Computed values

Calculations on the band of the antisymmetric N-C stretch of CH3 bonded to N (mixed with the rock of CH3 bonded to N; one mode per cell) at the reacting site after the step O-H* + O-Hf(C5H5)(NMe2)2* → (O)2Hf(C5H5)(NMe2)* + HNMe2 (earlier: HfCp(NMe2)3 binds at O-H and loses NMe2 as HNMe2) on amorphous SiO$_{2}$ surface with 4.1 OH groups per nm² (A$_{cell}$ = 1.5 nm²) with r2SCAN+rVV10 (remark: not checked against measurements; one small patch, and a learned potential made the glass; the product may have lower forms) yield an IR intensity per cell with the field normal to the surface of 2.7 km/mol.
Calculations on the band of the bend of OH bonded to two Hf (the lower in wavenumber of 2 such; one mode per cell) at the reacting site before the step Mo(CO)6 → Mo(CO)5* + CO on hydroxyl-terminated monoclinic HfO$_{2}$($\bar{1}$11) with 2.3 terminal and 2.3 bridged OH per nm² (A$_{cell}$ = 1.3 nm²) with GGA-PBEsol (remark: not checked against measurements; rough, from few k-points) yield an in-plane IR intensity per cell (x + y) of 150 km/mol.
Calculations on the band of the C-C stretch of CH bonded to two C and Ru (mixed with the bend of CH bonded to two C and Ru; the 3rd highest in wavenumber of 4 such; one mode per cell) at the reacting site after the step aniline → NHPh* + H* (aniline dissociates at a bond to H) on bare Ru(0001) (1.0 nm² cell) with rev-vdW-DF2 (remark: not checked against measurements; the product may have lower forms) yield an IR intensity per cell with the field normal to the surface of 0.0 km/mol.
With GGA-PBEsol, we obtain for the band of the antisymmetric N-H stretch of hydrogen-bonded NH2 bonded to Si (the higher in wavenumber of 2 such; one mode per cell) at the reacting site after the step N-MoF5* + NH3 → N-MoF4(NH2)* + HF (earlier: MoF6 binds at N-H and loses F as HF; one surface proton had also moved) on (0001) surface of β-Si$_{3}$N$_{4}$ bearing 6.0 NH$_{2}$ and 6.0 NH per square nanometer (A$_{cell}$ = 1.5 nm²) (remark: not checked against measurements; the product may have lower forms; rough, from few k-points) an in-plane IR intensity per cell (x + y) of 130 km/mol.
With GGA-PBEsol, we obtain for the band of the umbrella of SiH3 bonded to Si (one mode per cell) at the reacting site after the step SiH4(g) → SiH3* + H* (at the two atoms of one dimer (bare Si and bare Si)) on clean Si(001)-2×1 (2.4 nm² cell) (remark: not checked against measurements; the product may have lower forms; rough, from few k-points) an in-plane IR intensity per cell (x + y) of 170 km/mol.
Calculations on the band of the antisymmetric C-H stretch of CH3 bonded to Si (6 modes per cell) at the reacting site after the step O-H* + SiMe3(NMe2) → O-SiMe3* + HNMe2 on hydroxyl-terminated α-Al$_{2}$O$_{3}$(0001) (15.3 μ-OH/nm²) (A$_{cell}$ = 1.4 nm²) with r2SCAN+rVV10 (remark: not checked against measurements; the product may have lower forms) yield an IR intensity per cell with the field normal to the surface of 35 km/mol.
With rev-vdW-DF2, we obtain for the band of the symmetric Ge-H stretch of GeH2 bonded to two Ge (2 modes per cell) at the reacting site before the step H* + H* → H2(g) (with both atoms from the first of two neighbouring top atoms that aren't dimerised (GeH-H and GeH-H); each site atom also has an outer H) on H/Ge(001)-(2×1) (A$_{cell}$ = 2.6 nm²) (remark: not checked against measurements) an IR intensity per cell with the field normal to the surface of 27 km/mol.
With r2SCAN+rVV10, we obtain for the band of the bend of OH bonded to two Zr (the lower in wavenumber of 2 such; 2 modes per cell) at the reacting site before the step O-H* + HfCl4 → O-HfCl3* + HCl on hydroxylated m-ZrO$_{2}$($\bar{1}$11) with 4.5 bridging OH/nm² (A$_{cell}$ = 1.3 nm²) (remark: not checked against measurements) an IR intensity per cell with the field normal to the surface of 79 km/mol.
Calculations on the band of the wag of OH2 bonded to Ga (mixed with the bend of OH bonded to Ga; the higher in wavenumber of 2 such; 2 modes per cell) on OH/H$_{2}$O-terminated GaN(0001) (3:1 ratio, all surface Ga atoms capped) (A$_{cell}$ = 1.0 nm²) with rev-vdW-DF2 (remark: not checked against measurements; the slab has an unscreened polarization field) yield an IR intensity per cell with the field normal to the surface of 200 km/mol.
Calculations on the band of the antisymmetric N-H stretch of weakly hydrogen-bonded NH2 bonded to Al (3 modes per cell) at the reacting site before the step N-H* + Hf(NEtMe)4 → N-Hf(NEtMe)3* + HNEtMe on AlN(10$\bar{1}$0) slab with a single H adsorbed on every top-layer N and a single NH$_{2}$ on every top-layer Al (A$_{cell}$ = 0.9 nm²) with GGA-PBEsol (remark: not checked against measurements) yield an IR intensity per cell with the field normal to the surface of 2.4 km/mol.
Calculations on the band of the skeletal bend at OH bonded to three In (mixed with the skeletal bend at In bonded to six O; one mode per cell) at the reacting site after the step O-H* + HfCl4 → O-HfCl3* + HCl on hydroxyl-terminated bixbyite In$_{2}$O$_{3}$(111) with 3.4 bridging OH groups per square nanometer (A$_{cell}$ = 1.8 nm²) with r2SCAN+rVV10 (remark: not checked against measurements; the product may have lower forms; less sure, as it couples to atoms that were held) yield an IR intensity per cell with the field normal to the surface of 16 km/mol.
Calculations on the band of the umbrella of SiH3 bonded to Si (2 modes per cell) at the reacting site after the step Si2H6(g) → SiH3* + SiH3* (at the two atoms of one dimer (bare Si and bare Si)) on otherwise H-saturated 2×1 Si$_{0.25}$Ge$_{0.75}$(001) surface (A$_{cell}$ = 2.5 nm²) with r2SCAN+rVV10 (remark: not checked against measurements; this method's intensities are noisy on Si and Ge, and weak ones by twofold or more; the product may have lower forms) yield an IR intensity per cell with the field normal to the surface of 210 km/mol.
With rev-vdW-DF2, we obtain for the band of the C-C stretch of CH3 bonded to C (mixed with the rock of CH3 bonded to C; skeletal bend at S bonded to C and three Co; one mode per cell) at the reacting site after the step EtSH → SEt* + H* (EtSH dissociates at a bond to H) on clean Co(0001) (A$_{cell}$ = 0.8 nm²) (remark: not checked against measurements; the product may have lower forms) an IR intensity per cell with the field normal to the surface of 0.9 km/mol.